DFT results

trigonal TiP2O6F2 (P-3m1, no. 164), two-dimensional (2D) nanosheet, N = 2 layers | HSE06+D3 | calculated E_g^dir 4.141 eV | hole effective mass (harmonic mean over directions) 1.230 m0
monoclinic Pb4SnSSe4 (C2/m, no. 12), (100) surface, 12.3 Å thick layer | HSE06 | calculated E_g^dir 1.278 eV
rhombohedral CaLaPTe (R3m, no. 160), (11-20) surface, 10.8 Å thick layer | PBEsol | calculated E_g^dir 0.629 eV
trigonal HfWSi2C4 (P3m1, no. 156), (11-20) surface, 8.0 Å thick layer | r2SCAN+SOC | calculated E_g^dir 0.364 eV
tetragonal SrBe2PAs (I4mm, no. 107), (100) surface, 5.6 Å thick layer | HSE03 (remark: doubtful: the gap is so narrow that the bands may be crossed or inverted) | calculated E_g^dir 0.192 eV
monoclinic HfZr4Se10 (C2/m, no. 12), two-dimensional (2D) nanosheet, 1-layer | HSE06+D3 | calculated E_g^dir 1.274 eV
monoclinic K2ThAu2Te4 (C2/m, no. 12), (100) surface, 8.1 Å thick layer | HSEsol | calculated E_g^dir 1.093 eV
trigonal Cs3RbNa2As2 (P3m1, no. 156), (11-20) surface, 8.1 Å thick layer | HSE06 | calculated E_g^dir 0.293 eV
tetragonal Rb2TiCl4Br2 (I4/mmm, no. 139), (100) surface, 7.1 Å thick layer | HSE06 | calculated E_g^dir 3.311 eV
trigonal LiTl2GaF6 (P-3m1, no. 164) | HSEsol | calculated E_g^dir 6.103 eV
monoclinic InAl2Sb3 (Cc, no. 9) | PBEsol | calculated E_g^dir 0.850 eV
hexagonal La2LuScO6 (P-6m2, no. 187), (11-20) surface, 7.5 Å thick layer | HSE06 | calculated E_g^dir 4.216 eV
SrNiTeO6 (P312), (11-20) surface, 10.0 Å film | r2SCAN+rVV10 (remark: doubtful: the cells may be in different spin or electronic states, so their differences needn't come from the stated change) | calculated E_g^dir 0.455 eV
rhombohedral Cs4ZnAs2 (R-3m, no. 166), (11-20) surface, 6.2 Å thick layer | HSE06 | calculated E_g^dir 0.941 eV
YMoN3 (Pmc21), (110) surface, 12.1 Å film | LDA | calculated E_g^dir 1.345 eV
monoclinic Pb4SSe3 (C2/m, no. 12) | HISS | calculated E_g^dir 0.957 eV